Computed values

Formula & Case & Functional & Remark & Result \\
\hline
amorphous HfO2 with 6.7 OH/nm² & H2O adsorbed on a full inhibitor layer of acetic acid (bound by AcOH + OH* → C2H3O2* + H2O; 6.7 per nm²), 1.19 nm² cell & transition-state theory on optB88-vdW//r2SCAN+rVV10 & r2SCAN+rVV10 missed its lab check on layers' densities and losses; one patch of a glass that a learned potential made & Arrhenius Ea for molecular desorption at 250 °C 0.50 eV; log10 of the rate constant for non-dissociative desorption in s⁻¹ at 150 °C 10.0; log10 of the rate constant for non-dissociative desorption in s⁻¹ at 250 °C 11.1; log10 of the rate constant for non-dissociative desorption in s⁻¹ at 350 °C 11.9; log10 of the rate constant for non-dissociative desorption in s⁻¹ at 450 °C 12.4 \\
pristine (100) surface of TiN & tricarbonyl(1,3-cyclohexadiene)ruthenium adsorbed on a full inhibitor layer of 3-hexyne (bound by hexyne → C6H9* + ½ H2; 2.8 per nm²), less one molecule per cell,, 1.78 nm² cell & transition-state theory on optB88-vdW//r2SCAN+rVV10 & not checked against measurements; with estimated vibrations & Arrhenius Ea for molecular desorption at 250 °C 1.06 eV; log10 of the rate constant for non-dissociative desorption in s⁻¹ at 150 °C 7.1; log10 of the rate constant for non-dissociative desorption in s⁻¹ at 250 °C 9.6; log10 of the rate constant for non-dissociative desorption in s⁻¹ at 350 °C 11.2 \\
pristine Ru(10-10) & tetrakis(dimethylamido)hafnium adsorbed on a full inhibitor layer of (dimethylamino)trimethylsilane (bound by SiMe3(NMe2) → SiC5H14N* + ½ H2; 2.2 per nm²), 0.92 nm² cell & transition-state theory on optB88-vdW//r2SCAN+rVV10 & not checked against measurements; crowded by its periodic images; its electronic state is in doubt; r2SCAN+rVV10's magnetism here may be an artefact; the inhibitors move aside, over an unknown barrier; with estimated vibrations & Arrhenius Ea for molecular desorption at 250 °C 1.28 eV; log10 of the rate constant for non-dissociative desorption in s⁻¹ at 150 °C 3.8; log10 of the rate constant for non-dissociative desorption in s⁻¹ at 250 °C 6.7; log10 of the rate constant for non-dissociative desorption in s⁻¹ at 350 °C 8.7 \\
methylated amorphous SiO2 (a model of SiOCH), with 2.8 Si-CH3 and 1.4 OH per nm² & trihydrido(trimethylamine)aluminium adsorbed on a full inhibitor layer of (dimethylamino)trimethylsilane (bound by SiMe3(NMe2) + H* → SiC3H9* + C2H7N; 0.7 per nm²), 1.45 nm² cell & transition-state theory on r2SCAN+rVV10 & not checked against measurements; one patch of a glass that a learned potential made; the slab may have a lower form; with estimated vibrations & Arrhenius Ea for molecular desorption at 250 °C 0.41 eV; log10 of the pre-exponential for desorption of the adsorbed molecule without reaction, in s⁻¹, at 250 °C 16.4; log10 of the rate constant for non-dissociative desorption in s⁻¹ at 150 °C 11.4; log10 of the rate constant for non-dissociative desorption in s⁻¹ at 250 °C 12.4; log10 of the rate constant for non-dissociative desorption in s⁻¹ at 350 °C 13.0 \\
pristine W(110) & HfCl4 adsorbed on a full inhibitor layer of phenol (bound by phenol → C6H5O* + ½ H2; 2.7 per nm²), less one molecule per cell,, 1.48 nm² cell & transition-state theory on rev-vdW-DF2//r2SCAN+rVV10 & not checked against measurements; with estimated vibrations & Arrhenius Ea for molecular desorption at 250 °C 2.24 eV; log10 of the rate constant for non-dissociative desorption in s⁻¹ at 150 °C -8.4; log10 of the rate constant for non-dissociative desorption in s⁻¹ at 250 °C -3.3; log10 of the rate constant for non-dissociative desorption in s⁻¹ at 350 °C 0.2 \\
amorphous Al2O3 with 7.2 OH/nm² & MoO2Cl2 adsorbed on a full inhibitor layer of pinacolborane (bound by HBpin + H* → BC6H12O2* + H2; 2.7 per nm²), 1.11 nm² cell & transition-state theory on optB88-vdW//r2SCAN+rVV10 & not checked against measurements; one patch of a glass that a learned potential made; the slab has a lower form; with estimated vibrations & Arrhenius Ea for molecular desorption at 400 °C 0.62 eV; log10 of the rate constant for non-dissociative desorption in s⁻¹ at 250 °C 10.4; log10 of the rate constant for non-dissociative desorption in s⁻¹ at 400 °C 11.8; log10 of the rate constant for non-dissociative desorption in s⁻¹ at 550 °C 12.6 \\
bare Mo(110) & MoCl5 adsorbed on a full inhibitor layer of butyltrihydroxysilane (bound by Si(nBu)(OH)3 → SiC4H11O3* + ½ H2; 5.2 per nm²), less one molecule per cell,, 1.54 nm² cell & transition-state theory on rev-vdW-DF2//r2SCAN+rVV10 & not checked against measurements; each molecule is taken to wait as the bound ion; the adsorbed precursor is ionized, so this holds only at about one per cell; the reference layer relaxed to a lower form; with estimated vibrations & Arrhenius Ea for molecular desorption at 400 °C 1.33 eV; log10 of the rate constant for non-dissociative desorption in s⁻¹ at 250 °C 4.0; log10 of the rate constant for non-dissociative desorption in s⁻¹ at 400 °C 6.9; log10 of the rate constant for non-dissociative desorption in s⁻¹ at 550 °C 8.7 \\